Simulation summary

According to DFT-PBE, tetragonal Ag₃Co₃Fe₂ (P4mm, tetragonal) (+1.5% uniaxial strain along [001]) has an electronic density of states near the Fermi level (within about 0.2 eV) of 0.776 states/eV per atom and a maximum local spin moment of 2.865 μB. At the DFT-PBE level, MoIr (R-3m) (+4.5% biaxial strain in the (0001) plane) shows an electronic density of states near the Fermi level (within about 0.2 eV) of 0.924 states/eV per atom, an average Fermi velocity of 5.651 10⁵ m/s, a strain-induced change in total energy of 105.3 meV atom⁻¹ and a ⟨σ∥⟩ (tension positive) of 22.81 GPa. According to DFT (LDA), WCo (P-6m2) (on the lattice of WRu) has an electronic density of states near the Fermi level (within about 0.2 eV) of 1.116 states/eV per atom, an average Fermi velocity of 3.359 10⁵ m/s, a spin polarisation in the vicinity of the Fermi level of -8.66 % and a maximum local spin moment of 0.569 μB. At the DFT-PBE level, tetragonal Fe₃MnNi₄ (I4/mmm, tetragonal) (+0.5% uniaxial strain along [001]) shows an electronic density of states near the Fermi level (within about 0.2 eV) of 0.930 states/eV per atom, a spin polarisation in the vicinity of the Fermi level of -26.49 %, a maximum local spin moment of 2.974 μB, a strain-induced change in total energy of 0.238 meV atom⁻¹ and a σ (uniaxial, tension positive) of 0.629 GPa. At the DFT-PBE level, CrMnPSb (P3m1) shows an electronic density of states near the Fermi level (within about 0.2 eV) of 0.556 states/eV per atom, an average Fermi velocity of 3.528 10⁵ m/s, a spin polarisation in the vicinity of the Fermi level of 0.09 % and a maximum local spin moment of 2.895 μB. At the DFT (r2SCAN) level, tetragonal GeNi₂Si (P4/mmm, tetragonal) shows an electronic density of states near the Fermi level (within about 0.2 eV) of 0.544 states/eV per atom and an average Fermi velocity of 5.299 10⁵ m/s. According to RPBE, tetragonal AlFeLa₂O₆ (P4/mmm, tetragonal) (at 1.5 GPa) has an electronic density of states near the Fermi level (within about 0.2 eV) of 0.290 states/eV per atom and a spin polarisation in the vicinity of the Fermi level of -53.93 %. At the DFT (r2SCAN) level, cubic BeNi (Pm-3m, cubic) shows an electronic density of states near the Fermi level (within about 0.2 eV) of 0.452 states/eV per atom and an average Fermi velocity of 4.510 10⁵ m/s.